DFT results

triclinic CsPbBiF6 (P-1) by HSE06 with spin-orbit coupling -> calculated band gap 5.08 eV
BiCmCl6 (P-3) by HSE06 -> calculated band gap 4.72 eV
orthorhombic CaY2O4 (Cmc21) by HSE06 -> calculated band gap 4.66 eV
Lu3HfN4 (Pm-3m) by r²SCAN -> calculated band gap 0.00 eV
tetragonal BaRuH8 (P4/nnc) by HSE06 -> calculated band gap 4.57 eV
TlGaSe2 (I-4m2) by HSEsol -> calculated band gap 1.24 eV [measured: TlGaSe2 (C2/c): band gap = 1.93 eV]
orthorhombic K4PdTeSe4 (Pmmm) by HSE06 -> calculated band gap 1.00 eV
HBO (I41md) by r²SCAN -> calculated band gap 8.42 eV